Calculated properties

[harmonic transition-state theory on r2SCAN+rVV10//rev-vdW-DF2] surface reaction CCN_ads → C2_ads + N_ads on single-crystal Ir(211) (remark: the same calculation in rev-vdW-DF2 missed its lab check on barriers): log₁₀ of the forward rate constant kf (s⁻¹) at 200 °C = -3.0, log₁₀ of the forward rate constant kf (s⁻¹) at 300 °C = -0.3, log₁₀ of the forward rate constant kf (s⁻¹) at 400 °C = 1.6, 300 °C reverse rate constant per site at unit coverages, log10(k/s⁻¹) = -8.6
[harmonic transition-state theory on optB88-vdW//rev-vdW-DF2] surface reaction CH₃C(CH₂)OH_ads → CH₃C(CH)OH_ads + H_ads on single-crystal Rh(111) (remark: the same calculation in rev-vdW-DF2 missed its lab check on barriers): log₁₀ of the forward rate constant kf (s⁻¹) at 200 °C = 9.0, log₁₀ of the forward rate constant kf (s⁻¹) at 300 °C = 9.7, log₁₀ of the forward rate constant kf (s⁻¹) at 400 °C = 10.2, 300 °C reverse rate constant per site at unit coverages, log10(k/s⁻¹) = 8.2, log10 of the probability of reaction per surface impingement from the gas at 300 °C = 0.0
[harmonic transition-state theory on r2SCAN+rVV10//rev-vdW-DF2] conversion of the ring species cyclo[C(CHCH₂)CH(O)CHCHCHCH]* to cyclo[C(CHCH)CH(O)CHCHCHCH]* with release of H* onto Ru(101̄5) (remark: the same calculation in rev-vdW-DF2 missed its lab check on barriers): log₁₀ of the forward rate constant kf (s⁻¹) at 200 °C = 5.8, log₁₀ of the forward rate constant kf (s⁻¹) at 300 °C = 7.0, log₁₀ of the forward rate constant kf (s⁻¹) at 400 °C = 7.9, 300 °C reverse rate constant per site at unit coverages, log10(k/s⁻¹) = 3.4
[harmonic transition-state theory on RPBE//rev-vdW-DF2] the reaction Zn(C2H5)2F* + MoF4* → Mo(C2H5)F4* + Zn(C2H5)F* on Mo(110) (remark: a bond is so stretched that an adsorbate may be little more than its pieces; the barrier may be far too high, as the path may not begin at the reactant's lowest pose; only an estimate, as no saddle converged): log10(kf/s⁻¹) at 200 °C, per site at unit coverages = -3.7, log10(kf/s⁻¹) at 300 °C, per site at unit coverages = -1.0, log10(kf/s⁻¹) at 400 °C, per site at unit coverages = 0.9
[harmonic transition-state theory on optB88-vdW//rev-vdW-DF2] the reaction TiCpCl3* + AlH3* → TiCpCl2* + AlH3Cl* on Al-terminated Al3Ti(110) (remark: the same calculation in rev-vdW-DF2 missed its lab check on barriers; only an estimate, as no saddle converged): log10(kf/s⁻¹) at 200 °C, per site at unit coverages = 6.7, log10(kf/s⁻¹) at 300 °C, per site at unit coverages = 7.7, log10(kf/s⁻¹) at 400 °C, per site at unit coverages = 8.4, 300 °C reverse rate constant per site at unit coverages, log10(k/s⁻¹) = 0.9